## Mg₅PdAl (space group No. 123)
r²SCAN results
mean Bader basin volume (Mg): 8.0 Å³
mean Bader basin volume (Pd): 52.0 Å³
mean Bader basin volume (Al): 50.6 Å³

## γ-lithium orthovanadate
r²SCAN results
elastic constant (C44): 45.9 GPa
elastic constant (C55): 37.5 GPa
elastic constant (C66): 33.4 GPa

## ScCu₂P₂ (space group No. 164)
r²SCAN results
permittivity at 633 nm (ε1): 4.1
permittivity at 633 nm (ε2): 9.1

## SrGdCuTeS₂ (space group No. 63)
HSE results
computed least direct gap: 1.53 eV
computed band gap with spin-orbit coupling: 1.46 eV

## Ba₃Pt₄Bi₄ (space group No. 2)
r²SCAN+rVV10 results
electrons per atom (filled shells, Bi 6p): 3.7
band centre from the Fermi level (filled shells, Bi 6p): -2.98 eV

## FeNbF₆ (space group No. 2)
r²SCAN+U results
effective density of valence states at 300 K: 2.4e+20 per cm³
distance to the next valence band of its spin: 1.24 eV

## Sc₈OS₃ (space group No. 166)
r²SCAN results
mean Bader charge (Sc): 0.92 e
mean Bader charge (O): -1.57 e
mean Bader charge (S): -1.92 e

## V₂WPd (space group No. 65)
r²SCAN results
sizes of spin moments (with spin-orbit coupling, V): 1.03 μB

## Hf₂ZrNiPt₂Al₃ (space group No. 38)
r²SCAN results
states at the Fermi level per eV per atom of its element (Hf 5d): 0.27
states at the Fermi level per eV per atom of its element (Zr 4d): 0.35
states at the Fermi level per eV per atom of its element (Ni 3d): 0.15
states at the Fermi level per eV per atom of its element (Pt 5d): 0.12
states at the Fermi level per eV per atom of its element (Al 3p): 0.11

## Y₂Fe₃Si₅ (space group No. 128)
r²SCAN results
volume: 14.6 Å³/atom

## Y₂Sb (space group No. 129)
r²SCAN+rVV10 results
remark: metallic, and in good metals electrons carry most of the heat
electronic thermal conductivity by Wiedemann Franz at 300 K (r2SCAN): 15 W/(m K)
bulk over shear modulus: 1.62
longitudinal sound speed: 4.53 km/s
transverse sound speed: 2.63 km/s
mean sound speed: 2.92 km/s
Debye temperature: 286 K
minimum lattice thermal conductivity: 0.59 W/(m K)

## C₁₇H₁₅BrO₄ (space group No. 7)
r²SCAN+rVV10 results
mean Bader basin volume (C): 9.8 Å³
mean Bader basin volume (H): 6.6 Å³
mean Bader basin volume (O): 14.7 Å³
mean Bader basin volume (Br): 35.0 Å³

## CaBiFe₂O₆ (space group No. 146)
r²SCAN+U results
formation energy: -1.87 eV/atom

## Sr2YCo2GaO7 (space group Ima2)
r²SCAN+U results
electron density of states mass: 0.73 m_e
effective density of conduction states at 300 K: 1.6e+19 per cm³
distance to the next conduction band of its spin: 0.00 eV
hole mass: 1.4 m_e
hole density of states mass: 3.6 m_e
effective density of valence states at 300 K: 1.7e+20 per cm³

## C₃H₉AlO₉ (space group No. 148)
r²SCAN+SOC results
valence spin splitting: 0.00 meV
valence spin splitting coefficient α: 0.00 eV Å
conduction spin splitting: 0.00 meV
conduction spin splitting coefficient α: 0.00 eV Å

## La₂CoAgN (space group No. 123)
r²SCAN results
elastic constant (C11): 153 GPa
elastic constant (C12): 48.5 GPa
elastic constant (C13): 51.8 GPa
elastic constant (C33): 224 GPa
elastic constant (C44): 30.3 GPa
elastic constant (C66): 30.3 GPa

## ScNi2RhB (space group P4/mmm)
r²SCAN results
electrons per atom (filled shells, B 2p): 2.8
band centre from the Fermi level (filled shells, B 2p): -4.95 eV

## Ti₅Mo₂Rh (space group No. 55)
r²SCAN results
formation energy: -0.28 eV/atom

## Nb3NiAl2N (space group Fd-3m)
r²SCAN results
states at the Fermi level: 0.48 per eV per atom

## LiTl2MnBr5 (space group Cmc21)
r²SCAN+U+rVV10 results
computed band gap: 2.92 eV

## LaMnSe3 (space group Pnma)
r²SCAN results
band centre from the Fermi level (filled shells, Se 4p): -2.94 eV

## Rb₂PtClF₃ (space group No. 38)
r²SCAN results
cohesive energy with spin-orbit coupling: 3.64 eV/atom

## TiMnB (space group P-62m)
r²SCAN results
mean Bader basin volume (Ti): 9.0 Å³
mean Bader basin volume (Mn): 11.6 Å³
mean Bader basin volume (B): 11.8 Å³

## Mg₂ZnIn₂ (space group No. 38)
r²SCAN results
nearest neighbours (Zn–In): 2.73 Å
nearest neighbours (Mg–Zn): 2.96 Å
nearest neighbours (Mg–In): 3.10 Å